DFT results

According to r²SCAN+rVV10 with HSE06 band edges, trigonal La2O2Se(01-11) covered by tetragonal NbP(101) (remark: this method failed a lab check: a barrier's change between two metals on one substrate) has a Schottky barrier Φn of 1.19 eV and a Schottky barrier Φp of 2.07 eV.
At the r²SCAN with HSE06 band edges level, Hf3Rh5 on CdS(10-10) (remark: this method failed its lab check) shows a Schottky barrier Φn of 0.20 eV and a Schottky barrier Φp of 1.96 eV.
According to r²SCAN with HSE06 band edges, Si(100) with a Ni2Ga3 overlayer (remark: this method failed its lab check) has a Schottky barrier Φn of 0.55 eV and a Schottky barrier Φp of 0.57 eV.
At the r²SCAN+rVV10 with HSE06 band edges level, the fluorite-structured CaF2(111)–Sc(0001) interface shows a Schottky barrier Φn of 1.95 eV.
At the r²SCAN with HSE06 band edges level, CdZnTe2(110) with a Sr overlayer (remark: this method failed a lab check: a barrier's change between two contacts on one III–V crystal; this method failed a lab check: a barrier's change between two nitrides or other such compounds on Si or Ge) shows a Schottky barrier Φn of 0.00 eV and a Schottky barrier Φp of 1.48 eV.
According to r²SCAN+rVV10 with HSE06 band edges, tetragonal AlInAs2(100) [zincblende (110)] covered by hexagonal LaCu2(10-10) (remark: this method failed a lab check: a barrier's change between two metals on one substrate) has a Schottky barrier Φn of 0.71 eV and a Schottky barrier Φp of 0.69 eV.
At the r²SCAN+rVV10 with HSE06 band edges level, I4/m Nb5Te4(100) on P-4m2 InGaSb2(112) [zincblende (110)] (remark: this method failed a lab check: a barrier's change between two metals on one substrate) shows a Schottky barrier Φn of -0.02 eV and a Schottky barrier Φp of 0.13 eV.
At the r²SCAN+rVV10 with HSE06 band edges level, the pseudobrookite-structured Ta3N5(011)–Pt(001) interface shows a Schottky barrier Φn of 0.69 eV.
At the r²SCAN+rVV10 with HSE06 band edges level, trigonal SrMg2As2(10-11) covered by tetragonal FePt(101) (remark: this method failed a lab check: a barrier's change between two metals on one substrate) shows a Schottky barrier Φn of 0.70 eV and a Schottky barrier Φp of 1.16 eV.
According to r²SCAN, sulfur replacing germanium at the interface between NiGe(101) and Ge(111) (1.79×10¹⁴ atoms/cm²) (remark: an idealized interface; this method failed its lab check) has an n-type Schottky barrier height of 0.14 eV and a ΦBp of 0.22 eV.
According to r²SCAN with HSE06 band edges, W on β-Ga2O3(001) (remark: this method failed its lab check) has a Schottky barrier Φn of 0.20 eV and a Schottky barrier Φp of 3.98 eV. Experiment gives W on Ga2O3 (β) a Schottky barrier for electrons of 0.91 eV (n-type, doping 5-8E18 per cm3, e-beam evaporated contact, ideality factor 1.40, I-V).
According to r²SCAN+rVV10 with HSE06 band edges, Pm-3m CuAu3(110) on R3m KNO3(11-20) (remark: this method failed a lab check: a barrier's change between two metals on one substrate) has a Schottky barrier Φn of 0.90 eV and a Schottky barrier Φp of 4.15 eV.
According to r²SCAN+rVV10 with HSE06 band edges, the rutile-structured SnO2(110)–Pt(001) interface has a Schottky barrier Φn of 0.23 eV.
At the r²SCAN+rVV10 with HSE06 band edges level, the wurtzite-structured AlN(10−10)–Sr(001) interface shows a Schottky barrier Φn of 2.44 eV.
According to r²SCAN+rVV10 with HSE06 band edges, monolayer WS2 on Co(10-10) (remark: this method failed a lab check: a barrier's change between two contacts, against spectra) has a Schottky barrier Φn of 0.707 eV and a Schottky barrier Φp of 1.359 eV.
At the r²SCAN+rVV10 with HSE06 band edges level, the single-layer GaTe/ZrSiTe interface (remark: this method failed a lab check: a barrier's change between two contacts, against spectra) shows a Schottky barrier Φn of 1.315 eV and a Schottky barrier Φp of 0.808 eV.
At the r²SCAN with HSE06 band edges level, Si(100) with a Zr5Si3 overlayer, with interfacial Ir (remark: this method failed its lab check) shows a Schottky barrier Φn of 0.39 eV and a Schottky barrier Φp of 0.72 eV.
According to r²SCAN with HSE06 band edges, GaAs(110) with a Li overlayer (remark: this method failed a lab check: a barrier's change between two contacts on one III–V crystal; this method failed a lab check: a barrier's change between two nitrides or other such compounds on Si or Ge) has a Schottky barrier Φn of 0.50 eV and a Schottky barrier Φp of 0.73 eV.
According to r²SCAN with HSE06 band edges, YAs on AlN(000-1) (remark: this method failed its lab check) has a Schottky barrier Φn of 2.30 eV and a Schottky barrier Φp of 3.30 eV.
According to r²SCAN with HSE06 band edges, 3C-SiC(100) with an α-FeSi2 overlayer (remark: this method failed its lab check) has a Schottky barrier Φn of 0.81 eV and a Schottky barrier Φp of 1.41 eV.
At the r²SCAN with HSE06 band edges level, 3C-SiC(100) with a Ta5As4 overlayer (remark: this method failed its lab check) shows a Schottky barrier Φn of 0.29 eV and a Schottky barrier Φp of 1.93 eV.
According to r²SCAN with HSE06 band edges, ZnO(10-10) with a ZrIr3 overlayer (remark: this method failed its lab check) has a Schottky barrier Φn of -0.46 eV and a Schottky barrier Φp of 2.96 eV.
At the r²SCAN with hybrid band edges level, amorphous Ta0.8Zr0.2O2.4 on Ga2AsP (remark: a learned potential made the glass; this method failed its lab check) shows an electron barrier height of 0.809 eV and a hole barrier height of 2.939 eV.
According to r²SCAN+rVV10 with HSE06 band edges, the ZrO2(001) (tetragonal zirconia type)–Rh(001) interface has a Schottky barrier Φn of 1.83 eV.